Simulation summary

Calculations on AgKO [I4/mmm, no. 139] with DFT-HSE06 yield a calculated band gap of 2.94 eV.